Simulation summary

1. cubic diamond (C): HSE06@PBE calculated energy gap 5.25 eV [observed: band gap 5.45 eV (diamond)]